formula & space group & case & functional & remark & result \\
\hline
ordered Sn0.125Ge0.875 & R3, rhombohedral & ε_biax = +3.6% in the (0001) plane, all other strains zero & PBEsol & - & D(E) averaged from about 0.2 eV below to about 0.2 eV above EF 0.299 states/eV per atom \\
PbSbS2Br & C2/m, monoclinic & under uniaxial strain of +2% in the [100] direction, other dimensions fixed & r2SCAN+rVV10 & - & reciprocal of the direction-averaged inverse hole effective mass 0.987 mₑ; E(ε) − E(0) 1.822 meV/atom; σ (uniaxial, tension positive) 1.018 GPa \\
Ti2Ta2Ir5Ni & P4mm, tetragonal & - & PBEsol & - & average volume per atom 14.8 A^3/atom \\
NiBrI & R3m, rhombohedral & ε_biax = +1% in the (0001) plane & rev-vdW-DF2 & - & magnetization M 0.00 Bohr magnetons per atom \\
GaB2As3 & Imm2, orthorhombic & ε_biax = +1% in the (001) plane, all other strains zero & PBE & - & electron band mass 0.28 mₑ \\
LiGaSSe & P-3m1 & - & PBE+D3(BJ) & doubtful: the cell's symmetry or starting geometry may have kept it from a lower structure & crystallographic density Dx 3.679 g cm⁻³; mean nearest-neighbour (NN) spacing 2.444 Å; lattice parameter along the a axis 3.598 Å; unit-cell edge length c 15.12 Å; mean bond length between the Li site and its 4 nearest neighbours 2.557 Å \\
WHf4C5 & R-3m, rhombohedral & - & r2SCAN & - & D(E) averaged from about 0.2 eV below to about 0.2 eV above EF 0.177 states/eV per atom \\
RbSn2AsBr2 & P-6m2, hexagonal & - & rev-vdW-DF2 & - & C44 18.45 GPa; polycrystalline Poisson's ratio ν (Hill average) 0.314; aggregate compressional wave velocity VP 3.103 km s⁻¹; transverse sound velocity vt of the polycrystalline aggregate 1.614 km s⁻¹; Debye temperature from elastic constants 167.2 K \\